First-principles data

- Ca3 Ga3 Ge2 Pd1 [P-62m, no. 189]: WC calculated bandgap 0.00 eV